Computed values

When Mn2Si3Ge in Amm2 is calculated with r²SCAN, the net moment is 0.33 μB per atom.
We ran HSE06 on CrGeO4 in I41md and found that its net moment is 0.33 μB per atom.
When a Ru3Rh3Co(11-20) slab in R3m (4.0 Å film) is calculated with r²SCAN (remark: doubtful), the net moment is 0.38 μB per atom.
When Co2Pt3 in Fmmm is calculated with r²SCAN, the net moment is 1.05 μB per atom.